Computed values

When Pr2ZrS5 (Pnma) (at 300 K) is calculated with DFT-r2SCAN, the cubic anharmonicity of the forces at classical thermal amplitudes as a percentage of the harmonic term is 16, the percent of heat-carrying phonon scattering due to four-phonon processes is 3 and the percentage contribution of tunneling to thermal conductivity is 10.